Formula; Space group; System; Functional; Remark; d(Ti–N) of the most stretched bond at compressive strain εc = 20% [Å]; d(Ti–N) of the most stretched bond at compressive strain εc = 22% [Å]; d(Ti–N) of the most stretched bond at compressive strain εc = 23% [Å]; d(Ti–N) of the most stretched bond at compressive strain εc = 23.5% [Å]; d(Ti–N) of the most stretched bond at compressive strain εc = 24% [Å]; d(Ti–N) of the most stretched bond at compressive strain εc = 25.1% [Å]
cubic TiN (titanium nitride); #225; under uniaxial compression along [110], all other stress components relaxed; r²SCAN; past the first instability in r2SCAN; 2.117; 2.123; 2.132; 2.135; 2.139; 2.148